cubic Sc$_{2}$O$_{3}$, F dopant on an O site ($\mathrm{F_{O}}$) by HSE06 (remark: a charge may not be stable; the host's gap may be too narrow; this method missed its lab check) -> transition level above valence band (+1/0) 5.38 eV, transition level below conduction band (+1/0) 0.33 eV, transition level above valence band (0/-1) 5.52 eV, transition level below conduction band (0/-1) 0.20 eV
LuAgSn (No. 186), at the r2SCAN equilibrium geometry by r²SCAN+SOC + Boltzmann transport with a constant mean free path (remark: not checked against measurements) -> transverse orbital magnetoresistance Δρ/ρ (averaged over three axes, with field times mean free path at 100 T nm) 0.99 %, transverse orbital magnetoresistance Δρ/ρ (averaged over three axes, with field times mean free path at 1000 T nm) 67 %, longitudinal orbital magnetoresistance Δρ/ρ (averaged over three axes, with field times mean free path at 100 T nm) 0.14 %, longitudinal orbital magnetoresistance Δρ/ρ (averaged over three axes, with field times mean free path at 1000 T nm) 4.9 %
gaseous Sn(NEtMe)3, name: tris(ethylmethylamido)tin by ωB97X-D3(BJ) -> zero-point energy 9.035 eV
amorphous HfO$_{2}$ with 6.7×10¹⁴ OH/cm², reaction [C6H6N]* + MoO2Cl2 → Cl* + [C6H6N]MoO2Cl at a full inhibitor layer of aniline (bound by aniline + OH* → C6H6N* + H2O; 4.2 per nm²), less one molecule per cell,, 1.19 nm² of surface per supercell by optB88-vdW//r²SCAN+rVV10 (remark: not checked against measurements; one patch of a glass that a learned potential made) -> reaction energy (from the separated reactants to the separated products) -0.15 eV
Sr$_{3}$Al$_{2}$Sn$_{2}$ (No. 71), crystal structure from r²SCAN, cell edges a, b, c in order of increasing length by PBEsol -> ballistic conductance per area (across the (001) plane) 0.0639 ×10¹⁵ S/m², ballistic conductance per area (across the (100) plane) 0.227 ×10¹⁵ S/m², ballistic conductance per area (across the (010) plane) 0.178 ×10¹⁵ S/m², ballistic conductance per area (across the (110) plane) 0.215 ×10¹⁵ S/m², ballistic conductance per area (across the (101) plane) 0.222 ×10¹⁵ S/m², ballistic conductance per area (across the (011) plane) 0.174 ×10¹⁵ S/m²
CaPd$_{2}$As$_{2}$ (No. 139), at the r2SCAN equilibrium geometry by r²SCAN+SOC + Boltzmann transport with a constant mean free path (remark: the same calculation in r2SCAN missed its lab check) -> ordinary weak-field Hall coefficient at 295 K (negative if electron-like) (field along a) -0.413 ×10⁻¹⁰ m³/C, ordinary weak-field Hall coefficient at 295 K (negative if electron-like) (field along c) -0.416 ×10⁻¹⁰ m³/C, ordinary weak-field Hall coefficient at 295 K (negative if electron-like) (averaged over directions) -0.414 ×10⁻¹⁰ m³/C
amorphous SiO$_{2}$ with 4.1×10¹⁴ OH/cm², bis(cyclopentadienyl)dimethylhafnium adsorbed on a full inhibitor layer of trimethoxy(propyl)silane (bound by Si(nPr)(OMe)3 + H* → SiC5H13O2* + CH4O; 2.8 per nm²), less one molecule per cell,, 1.45 nm² of surface per supercell by ωB97M-V//r²SCAN+rVV10 (remark: not checked against measurements; one patch of a glass that a learned potential made; the slab has a lower form) -> molecular adsorption energy (negative if bound) -0.89 eV
reaction star-C4* → CCC* + C* on Al-terminated γ-TiAl(110), star-C4: three bare carbon atoms around a fourth by optB88-vdW//rev-vdW-DF2 (remark: not checked against measurements) -> reaction energy (each species adsorbed separately) -0.39 eV
CO$_{2}$ adsorbed on the (110) facet of Mo$_{3}$Si with Si as the terminating layer by rev-vdW-DF2 -> zero-point energy change on adsorption 0 eV, net Bader charge on the adsorbate -1.44 e, work function change on adsorption (one adsorbate per 1.35 nm²) 0.32 eV, highest harmonic wavenumber of the adsorbate 1324 cm-1
isolated neutral Be–Y atom pair, b = 0 trajectory on the lowest electronic state found, as a function of relative translational energy by scalar-relativistic CCSD(T) (remark: not checked against measurements) -> distance of closest approach (at 1 eV) 2.045 Å, distance of closest approach (at 30 eV) 1.066 Å, distance of closest approach (at 100 eV) 0.782 Å, distance of closest approach (at 300 eV) 0.544 Å, distance of closest approach (at 1000 eV) 0.3472 Å, distance of closest approach (at 3000 eV) 0.2035 Å
HfSiO4 (I41/amd), vacancy of Hf, charge -2 by r2SCAN (remark: such values missed their lab check) -> initial-state O 1s binding-energy shift from the perfect crystal (one atom 2.6 Å from the defect's centre) -1.51 eV, initial-state Si 2p binding-energy shift from the perfect crystal (one atom 2.9 Å from the defect's centre) -1.13 eV, initial-state Si 2p binding-energy shift from the perfect crystal (one atom 3.0 Å from the defect's centre) -0.41 eV, initial-state Si 2p binding-energy shift from the perfect crystal (one atom 3.5 Å from the defect's centre) -0.23 eV, initial-state Si 2p binding-energy shift from the perfect crystal (one atom 3.6 Å from the defect's centre, the lower in value of 2 sorts there) -1.17 eV, initial-state Si 2p binding-energy shift from the perfect crystal (one atom 3.6 Å from the defect's centre, the higher in value of 2 sorts there) -0.91 eV
amorphous InGaZnO4, Zn atom (bonded to 4 O; 3.28 Å from the defect) at interstitial H (charge +1; as a hydroxyl; nearest metals Ga at 2.4 Å, Ga at 2.5 Å, In at 2.5 Å, In at 2.6 Å and Zn at 3.3 Å) by HSE06 on r²SCAN geometries (remark: such values missed their lab check; a learned potential made the glass) -> quadrupole coupling C_Q of ⁶⁷Zn -21.3 MHz
amorphous HfO$_{2}$/amorphous Al$_{2}$O$_{3}$ heterostructure, Hf atom (bonded to 7 O at 2.04 to 2.38 Å; 2.9 Å from the defect's centre; 3.2 Å into the amorphous HfO2 from the interface) at an O vacancy (charge +2; 1.7 Å into the amorphous HfO2 from the interface) in a stack by r²SCAN ΔSCF on HSE06 geometries (remark: atoms' shifts narrowly missed their lab check; one small model of the interface; includes a wider rearrangement of the stack; the frozen core made Hf's shifts 21% too large in test molecules) -> core-level Hf 4f binding-energy shift (relative to the mean line inside the amorphous HfO2 without the defect) 0.66 eV
substitutional Ru at the Zr site 4.6 Å below the Si-terminated ZrSi$_{2}$(021) surface, axes c < a < b by BEEF-vdW on rescaled rev-vdW-DF2 geometries (remark: the same calculation in rev-vdW-DF2 missed its lab check on pure metals) -> substitution energy (Ru taken from solid Ru, Zr returned to solid Zr) 2.52 eV
the aqueous cleavage of the Si-N bond of Si(NH2)3-NHSi(CH3)3 (a cluster model of SiCN) by HF with H3O⁺, 3 further explicit waters, etchant at 1 mol/L, its parts already together, associative path by LC-ωPBE-D3(BJ)/SMD//B3LYP-D4 (remark: this method missed its lab check) -> Gibbs energy of the product complex relative to the separated reactants (25 °C) -199.4 kJ/mol
amorphous In-Ga-Zn oxide (In:Ga:Zn = 5:1:3), O atom (neighbours Zn at 1.92 Å (which has 4 O), Ga at 1.94 Å (5 O), In at 2.19 Å (5 O), In at 2.35 Å (6 O); 3.21 Å from the defect) at an O vacancy (charge +2; the missing O was bonded to 1 Ga and 2 Zn; nearest metals Zn at 2.4 Å, Ga at 2.5 Å, Zn at 2.7 Å, Zn at 3.0 Å and Zn at 3.4 Å), 1 eV broadening, energy scale calibrated to ZnO's measured peak by LAK with a full core hole on r²SCAN geometries (remark: such values missed their lab check; a learned potential made the glass; includes a lasting rearrangement of the glass) -> onset of the O K-edge absorption (where the cross-section reaches 0.25 Mb) 531.88 eV, centroid of the O K-edge absorption (over 528 to 548 eV) 538.51 eV, peak energy of the O K-edge absorption (1st of 2 peaks) 534.2 eV, peak energy of the O K-edge absorption (2nd of 2 peaks) 538.1 eV
butanal adsorbed on bare θ-TaN(0001), ending in Ta, molecular adsorbate, areal density 1.12 nm⁻² by r²SCAN+rVV10 (remark: the surface is metastable, as it has a lower form) -> deformation energy of the surface 0.17 eV, deformation energy of the adsorbate 2.86 eV, interaction energy of the deformed adsorbate and surface -6.58 eV, nonlocal dispersion term of the adsorption energy -0.49 eV
gaseous diethylselenium (SeEt2), Se atom (bonded to 2 C), isolated molecule by PBEsol ΔSCF on r²SCAN+rVV10 geometries (remark: its lab check passed, but lacked some of these elements; its calibration, in a metal, may not carry over) -> core-level Se 3d5/2 binding energy (from the vacuum level, calibrated to one measured line) 60.59 eV
Cu (No. 225), unsupported (100) film with a thickness of 1.43 nm, made, d = 8 ML, current parallel to [001], T = 300 K by RPBE on rescaled r²SCAN geometries (remark: not checked against measurements) -> ballistic conductance per width (Fermi level shifted by -0.2 eV) 18.2 G₀/nm, ballistic conductance per width (Fermi level shifted by -0.1 eV) 18.2 G₀/nm, ballistic conductance per width (Fermi level shifted by +0.1 eV) 19.0 G₀/nm, ballistic conductance per width (Fermi level shifted by +0.2 eV) 19.5 G₀/nm
holes self-trapped as a peroxide in the +2 charge state in amorphous indium zinc oxide (In:Zn atomic ratio 1:2), mean across valence-band-edge sites, ε$_{F}$ at the CBM, defect-free film as reference by DD-PBE0 (remark: a learned potential made the glass; not checked against measurements, and a related check on crystals missed) -> formation energy (charge +2) 3.36 eV
dissociative electron attachment to gas-phase (COF)$_{2}$ giving OCFCO⁻ (a weakly bound complex of fragments) + F, parent molecule: oxalyl fluoride by r²SCAN-D4//ωB97X-D3(BJ) (remark: not checked against measurements) -> thermochemical threshold energy at 0 K 2.98 eV
amorphous InGaZnO_x (In/Ga/Zn molar ratio 4/2/3), O atom (bonded to 2 In and 1 Ga; 3.76 Å from the defect) at an O vacancy holding one H (charge -1; as H on metal; the missing O was bonded to 1 In, 1 Ga and 1 Zn; nearest metals Zn at 1.8 Å, In at 1.8 Å, In at 2.8 Å, In at 2.9 Å and Ga at 3.1 Å) by r2SCAN (remark: not checked against measurements; a learned potential made the glass; metals trap two of the electrons, and in HSE06 such forms are almost never as stable as charge +1; without the cell's charged background, about 0.2 eV higher per unit of positive charge; with the core hole its sign may differ) -> initial-state O 1s binding-energy shift (relative to its element's mean in the defect-free film) -0.19 eV, initial-state O 1s binding-energy shift (relative to the same atom without the defect) -0.07 eV
Pb$_{2}$ZrTiO$_{6}$ (No. 160), Ni in an interstitial position ($\mathrm{Ni_{i}}$) by DD-RSH-CAM -> distance from the Ni atom to its nearest neighbour, O (charge +4) 1.85 Å, distance from the Ni atom to its nearest neighbour, O (charge +3) 1.85 Å, distance from the Ni atom to its nearest neighbour, O (charge +2) 1.99 Å, distance from the Ni atom to its nearest neighbour, O (charge +1) 2.05 Å
isolated neutral Sb–Te atom pair, lowest-energy electronic solution found, vs. two non-interacting atoms by scalar-relativistic CCSD(T) (remark: not checked against measurements) -> interaction energy (0.9 Å apart) 490.8 eV, interaction energy (1 Å apart) 311.7 eV, interaction energy (1.1 Å apart) 200.2 eV, interaction energy (1.2 Å apart) 131.0 eV, interaction energy (1.3 Å apart) 87.17 eV, interaction energy (1.4 Å apart) 58.59 eV
splitting of surface-bound CH$_{2}$C into surface-bound CHC and one hydrogen adatom on the silicon/titanium-terminated (131) face of C54 TiSi$_{2}$ (a-axis shortest, c-axis longest) by harmonic transition-state theory on r²SCAN+rVV10//rev-vdW-DF2 (remark: the same calculation in rev-vdW-DF2 missed its lab check on barriers) -> log10 of the forward rate constant in s⁻¹ (200 °C) 3.0, log10 of the forward rate constant in s⁻¹ (300 °C) 4.9, log10 of the forward rate constant in s⁻¹ (400 °C) 6.2, log10 of the backward rate constant in s⁻¹ (300 °C, per site at unit coverages) 7.9
bare Ru(0001) slab, reaction RuO4 → RuO4* (between the inhibitors) at a full inhibitor layer of butylphosphonic acid (bound by BuPO3H2 → PC4H10O3* + ½ H2; 5.7 per nm²), less one molecule per cell,, 1.57 nm² of surface per supercell by rev-vdW-DF2//r²SCAN+rVV10 (remark: not checked against measurements; other bonds change too; the adsorbed precursor is ionized, so this holds only at about one per cell; the reference layer relaxed to a lower form; the top may be a constrained point on the way into the layer) -> activation barrier (from the adsorbed state) 0.22 eV
thermal ALD of NiSi on Ni/Si-terminated NiSi(111) from Ni(dmap)2, then Si2Cl6, then H2, doses: 10 Pa for 2 s then 100 Pa for 10 s then 100 Pa for 10 s, with 5 s purges, dmap: 1-dimethylamino-2-propoxide by a mean-field microkinetic model on optB88-vdW//rev-vdW-DF2 (worse than guessing on published processes) (remark: this model missed its lab check; the precursor already loosens a ligand as it lands; the model has no sink for the precursor's carbon, so any that stays limits growth; saturation is unsure, as dense layers rebuild the surface; no growth of NiSi, with solid C favoured; that may be false, as this functional puts deposition too far uphill; not yet steady) -> net Ni growth per cycle (200 °C) 0.0086 atoms/nm², net Si growth per cycle (200 °C) 0.00 atoms/nm²
F_O in amorphous In-Ga oxide (In:Ga = 1:5), E$_{F}$ at the CBM, chemical potentials referenced to ½F$_{2}$ and ½O$_{2}$ by r2SCAN (remark: a learned potential made the glass; not checked against measurements; some of its traps are shallow in r2SCAN, and may ionise in a larger cell) -> standard deviation over sites of the formation energy (charge -1) 0.35 eV
HN(CH$_{3}$)$_{2}$ adsorbed on the (100) facet of RuAl with Al as the terminating layer by RPBE//rev-vdW-DF2 (remark: the same calculation in rev-vdW-DF2 missed its lab check on binding energies) -> harmonic free energy of adsorption at 10 Pa (200 °C) 0.83 eV, harmonic free energy of adsorption at 10 Pa (300 °C) 1.08 eV, harmonic free energy of adsorption at 10 Pa (400 °C) 1.33 eV
4H-SiC (P63mc) with Al on 1.56% of the Si sites (7.6×10²⁰ cm⁻³), periodic array of neutral dopants, site beside 4 C (hexagonal), at the undoped r2SCAN lattice, site symmetry 3m, no spin-orbit coupling by LAK on r²SCAN geometries (remark: the same calculation in HSE06 missed its lab check; another form is close in energy, and other methods may prefer it) -> optical effective mass (undoped host with as many holes in rigid bands) 1.09 m_e, unscreened plasma energy (undoped host with as many holes in rigid bands) 0.978 eV
the reaction Al(CH3)3* → Al(CH3)2* + CH3* on Al-terminated θ-CuAl2(001) precovered with 6.8 CH3 per nm², 1.46 nm² cell by r²SCAN+rVV10//rev-vdW-DF2 (remark: the same calculation in rev-vdW-DF2 missed its lab check on clean surfaces' barriers; the surface itself rearranges; the layer rearranges into a higher form than its reference, and a lower one may exist) -> activation barrier from the adsorbed reactant 0.83 eV, reverse activation barrier from the separately adsorbed products 0.65 eV, energy of the transition state relative to the gas-phase reactant 0.27 eV
β-Ga$_{2}$O$_{3}$ (C2/m) with substitutional Mo_Ga at a concentration of 1.6×10²¹ cm⁻³ (4.17% of Ga sites), neutral impurity under periodic boundary conditions, site surrounded by 6 O, cell held at the undoped r2SCAN lattice, without spin-orbit coupling by TASK on r²SCAN geometries (remark: not checked against measurements; other states lie between the host-like edges) -> calculated change in the band gap on doping (between the host-like band edges) 0.159 eV